- Ir2O8TiW in Cmm2: PET-OMat-S (machine-learned potential) Hill shear modulus 97.47 GPa, Young's modulus (Voigt–Reuss–Hill average) 256.5 GPa, Poisson's ratio (Voigt–Reuss–Hill average) 0.316, polycrystalline longitudinal sound velocity 6.291 km s⁻¹, polycrystalline shear wave velocity 3.265 km s⁻¹, Debye temperature from elastic constants 485.4 K
- BaCa3Se4 in Cmmm: MACE-MPA-0 (machine-learned potential) Hill shear modulus 28.13 GPa, Young's modulus (Voigt–Reuss–Hill average) 69.56 GPa, Poisson's ratio (Voigt–Reuss–Hill average) 0.236, polycrystalline longitudinal sound velocity 4.487 km s⁻¹, polycrystalline shear wave velocity 2.637 km s⁻¹, Debye temperature from elastic constants 281.9 K
- AlPb3Pd2 in Fmm2: PET-OMAD-S (machine-learned potential) Hill shear modulus 20.58 GPa, Young's modulus (Voigt–Reuss–Hill average) 56.65 GPa, Poisson's ratio (Voigt–Reuss–Hill average) 0.376, polycrystalline longitudinal sound velocity 3.046 km s⁻¹, polycrystalline shear wave velocity 1.357 km s⁻¹, Debye temperature from elastic constants 164.4 K
- Hg2Mg2SSe3 in P3m1, on the lattice of Mg2Cd2SSe3: r2SCAN Hill shear modulus 14.95 GPa, Young's modulus (Voigt–Reuss–Hill average) 41.14 GPa, elastic stiffness coefficient c11 76.68 GPa, elastic stiffness coefficient c12 48.13 GPa, elastic stiffness coefficient c13 40.24 GPa
- Y4CSn2 in I4/mmm: SevenNet-l3i5 (machine-learned potential) Hill shear modulus 24.15 GPa, Young's modulus (Voigt–Reuss–Hill average) 64.44 GPa, elastic stiffness coefficient c11 118.1 GPa, elastic stiffness coefficient c12 28.75 GPa, elastic stiffness coefficient c13 38.37 GPa, elastic stiffness coefficient c33 139.7 GPa
- Mg4SSe2Te in I-42m: r2SCAN Hill shear modulus 17.56 GPa, Young's modulus (Voigt–Reuss–Hill average) 47.08 GPa, elastic stiffness coefficient c11 62.65 GPa, elastic stiffness coefficient c12 42.56 GPa, elastic stiffness coefficient c13 42.58 GPa
- CoRu9 in P-6m2: PET-OMat-S (machine-learned potential) Hill shear modulus 166.9 GPa, Young's modulus (Voigt–Reuss–Hill average) 417.0 GPa, elastic stiffness coefficient c11 509.6 GPa, elastic stiffness coefficient c12 159.1 GPa, elastic stiffness coefficient c13 150.4 GPa, elastic stiffness coefficient c33 553.2 GPa
- TiMoMgC in P63mc: PET-OMat-S (machine-learned potential) Hill shear modulus 63.59 GPa, Young's modulus (Voigt–Reuss–Hill average) 159.0 GPa, elastic stiffness coefficient c11 228.4 GPa, elastic stiffness coefficient c12 68.69 GPa, elastic stiffness coefficient c13 50.74 GPa, elastic stiffness coefficient c33 171.3 GPa
- SeSnTi in P4/nmm: PET-OMAD-S (machine-learned potential) Hill shear modulus 46.50 GPa, Young's modulus (Voigt–Reuss–Hill average) 120.2 GPa, elastic stiffness coefficient c11 157.6 GPa, elastic stiffness coefficient c12 85.07 GPa, elastic stiffness coefficient c13 46.96 GPa, elastic stiffness coefficient c33 192.7 GPa
- Ba3Ag2P4 in C2/m: PET-MAD-S 1.6 (machine-learned potential) Hill shear modulus 26.52 GPa, Young's modulus (Voigt–Reuss–Hill average) 68.29 GPa, Poisson's ratio (Voigt–Reuss–Hill average) 0.287, polycrystalline longitudinal sound velocity 4.047 km s⁻¹, polycrystalline shear wave velocity 2.210 km s⁻¹, Debye temperature from elastic constants 249.2 K
- AuInPd4 in Cmmm: PET-OMat-S (machine-learned potential) Hill shear modulus 41.53 GPa, Young's modulus (Voigt–Reuss–Hill average) 113.7 GPa, Poisson's ratio (Voigt–Reuss–Hill average) 0.369, polycrystalline longitudinal sound velocity 4.019 km s⁻¹, polycrystalline shear wave velocity 1.833 km s⁻¹, Debye temperature from elastic constants 241.6 K
- Hf2PtV in P4/mmm: PBEsol (remark: doubtful: differences from other cells or methods may come from unequal k-meshes, smearings or other settings) Hill shear modulus 59.65 GPa, Young's modulus (Voigt–Reuss–Hill average) 160.2 GPa, elastic stiffness coefficient c11 221.0 GPa, elastic stiffness coefficient c12 161.2 GPa, elastic stiffness coefficient c13 130.8 GPa, elastic stiffness coefficient c33 245.4 GPa
- Al2C2FeV3 in P3m1: PET-OMat-S (machine-learned potential) Hill shear modulus 113.6 GPa, Young's modulus (Voigt–Reuss–Hill average) 277.1 GPa, elastic stiffness coefficient c11 310.3 GPa, elastic stiffness coefficient c12 84.34 GPa, elastic stiffness coefficient c13 98.63 GPa, elastic stiffness coefficient c33 300.3 GPa
- AsGa6N2P3 in P3m1: MACE-MPA-0 (machine-learned potential) Hill shear modulus 35.88 GPa, Young's modulus (Voigt–Reuss–Hill average) 93.54 GPa, elastic stiffness coefficient c11 127.0 GPa, elastic stiffness coefficient c12 58.98 GPa, elastic stiffness coefficient c13 47.17 GPa, elastic stiffness coefficient c33 154.1 GPa
- CdHgTe4Zn2 in Aem2, Cm order with 62% unlike pairs: MACE-MPA-0+D3(BJ) (machine-learned potential) Hill shear modulus 15.57 GPa, Young's modulus (Voigt–Reuss–Hill average) 42.03 GPa, frequency of the highest optical mode at Γ in the computed cell 180.8 cm^-1, relative energy vs. the Pm ordering with 46% heteroatomic pairs -1.974 meV/atom, Poisson's ratio (Voigt–Reuss–Hill average) 0.349, polycrystalline longitudinal sound velocity 3.283 km s⁻¹
- GaNi5P in P4/mmm, on the lattice of Pd5GaP: MACE-MPA-0 (machine-learned potential) Hill shear modulus 21.28 GPa, Young's modulus (Voigt–Reuss–Hill average) 46.66 GPa, elastic stiffness coefficient c11 64.49 GPa, elastic stiffness coefficient c12 17.75 GPa, elastic stiffness coefficient c13 5.99 GPa, elastic stiffness coefficient c33 18.96 GPa
- AlAu4Ca5 in P4/mmm: SevenNet-0 (machine-learned potential) Hill shear modulus 15.76 GPa, Young's modulus (Voigt–Reuss–Hill average) 42.32 GPa, elastic stiffness coefficient c11 61.61 GPa, elastic stiffness coefficient c12 36.10 GPa, elastic stiffness coefficient c13 37.07 GPa, elastic stiffness coefficient c33 58.74 GPa
- Au2Sc3Sn2Zn2 in Cm: SevenNet-0 (machine-learned potential) Hill shear modulus 17.50 GPa, Young's modulus (Voigt–Reuss–Hill average) 48.82 GPa, Poisson's ratio (Voigt–Reuss–Hill average) 0.395, polycrystalline longitudinal sound velocity 3.489 km s⁻¹, polycrystalline shear wave velocity 1.454 km s⁻¹, Debye temperature from elastic constants 180.4 K
- Ba3S4Zn in R-3c: MACE-MPA-0 (machine-learned potential) Hill shear modulus 20.63 GPa, Young's modulus (Voigt–Reuss–Hill average) 52.21 GPa, elastic stiffness coefficient c11 71.51 GPa, elastic stiffness coefficient c12 24.38 GPa, elastic stiffness coefficient c13 20.97 GPa, elastic stiffness coefficient c33 60.25 GPa
- HfO3Zn in R3c: SevenNet-0 (machine-learned potential) Hill shear modulus 71.75 GPa, Young's modulus (Voigt–Reuss–Hill average) 190.2 GPa, elastic stiffness coefficient c11 297.5 GPa, elastic stiffness coefficient c12 150.5 GPa, elastic stiffness coefficient c13 126.5 GPa, elastic stiffness coefficient c33 247.8 GPa
- AuMgY2 in Fm-3m, on the lattice of Y2AuZn: PET-MAD-S 1.6 (machine-learned potential) Hill shear modulus 25.48 GPa, Young's modulus (Voigt–Reuss–Hill average) 69.16 GPa, elastic stiffness coefficient c11 94.44 GPa, elastic stiffness coefficient c12 73.73 GPa, elastic stiffness coefficient c44 45.82 GPa, Poisson's ratio (Voigt–Reuss–Hill average) 0.357
- CsNa2Se4V in I-42m: r2SCAN Hill shear modulus 7.14 GPa, Young's modulus (Voigt–Reuss–Hill average) 19.18 GPa, elastic stiffness coefficient c11 39.84 GPa, elastic stiffness coefficient c12 17.75 GPa, elastic stiffness coefficient c13 11.94 GPa
- FeNiPd in Cmcm: PET-OMat-S (machine-learned potential) Hill shear modulus 91.57 GPa, Young's modulus (Voigt–Reuss–Hill average) 186.8 GPa, energy per atom referenced to the Amm2 structure 1.65 meV/atom, Poisson's ratio (Voigt–Reuss–Hill average) 0.020, polycrystalline longitudinal sound velocity 4.323 km s⁻¹, polycrystalline shear wave velocity 3.026 km s⁻¹
- La3LuO in Pm-3m: MACE-MPA-0 (machine-learned potential) Hill shear modulus 30.42 GPa, Young's modulus (Voigt–Reuss–Hill average) 77.34 GPa, elastic stiffness coefficient c11 79.96 GPa, elastic stiffness coefficient c12 44.45 GPa, elastic stiffness coefficient c44 43.63 GPa, frequency of the highest optical mode at Γ in the computed cell 281.2 cm^-1
- TeTi2 in P63/mmc: PET-OMat-S (machine-learned potential) Hill shear modulus 48.95 GPa, Young's modulus (Voigt–Reuss–Hill average) 123.6 GPa, elastic stiffness coefficient c11 123.8 GPa, elastic stiffness coefficient c12 52.24 GPa, elastic stiffness coefficient c13 64.46 GPa, elastic stiffness coefficient c33 193.9 GPa
- Cl6Li2Re in P-31m: r2SCAN+rVV10 (remark: not the ground state) Hill shear modulus 10.00 GPa, Young's modulus (Voigt–Reuss–Hill average) 25.20 GPa, elastic stiffness coefficient c11 52.42 GPa, elastic stiffness coefficient c12 12.89 GPa, elastic stiffness coefficient c13 4.48 GPa, elastic stiffness coefficient c33 23.72 GPa
- Ru2AgCu5 in P3m1: PET-OMat-S (machine-learned potential) Hill shear modulus 56.88 GPa, Young's modulus (Voigt–Reuss–Hill average) 152.9 GPa, elastic stiffness coefficient c11 268.2 GPa, elastic stiffness coefficient c12 150.0 GPa, elastic stiffness coefficient c13 97.79 GPa, elastic stiffness coefficient c33 254.1 GPa
- Co6MoNb in P-6m2: MACE-MPA-0 (machine-learned potential) Hill shear modulus 107.2 GPa, Young's modulus (Voigt–Reuss–Hill average) 279.0 GPa, elastic stiffness coefficient c11 392.8 GPa, elastic stiffness coefficient c12 161.3 GPa, elastic stiffness coefficient c13 143.4 GPa, elastic stiffness coefficient c33 416.2 GPa
- Co2Cu3Pt2 in C2/m: EAM (force field) Hill shear modulus 50.61 GPa, Young's modulus (Voigt–Reuss–Hill average) 138.1 GPa, Poisson's ratio (Voigt–Reuss–Hill average) 0.364, polycrystalline longitudinal sound velocity 4.154 km s⁻¹, polycrystalline shear wave velocity 1.921 km s⁻¹, Debye temperature from elastic constants 280.7 K
- CdSe4Zn3 in I-42m: r2SCAN Hill shear modulus 25.66 GPa, Young's modulus (Voigt–Reuss–Hill average) 67.64 GPa, elastic stiffness coefficient c11 83.31 GPa, elastic stiffness coefficient c12 51.48 GPa, elastic stiffness coefficient c13 51.46 GPa
- AsGaN3Sc3 in P3m1, on the lattice of GaIn3N3As: r2SCAN Hill shear modulus 17.71 GPa, Young's modulus (Voigt–Reuss–Hill average) 49.92 GPa, elastic stiffness coefficient c11 140.5 GPa, elastic stiffness coefficient c12 64.88 GPa, elastic stiffness coefficient c13 65.28 GPa, elastic stiffness coefficient c33 157.1 GPa
- Pb4SSnTe4 in R-3m: PET-OMAD-S (machine-learned potential) Hill shear modulus 20.71 GPa, Young's modulus (Voigt–Reuss–Hill average) 53.39 GPa, elastic stiffness coefficient c11 69.29 GPa, elastic stiffness coefficient c12 21.45 GPa, elastic stiffness coefficient c13 35.96 GPa, elastic stiffness coefficient c33 54.32 GPa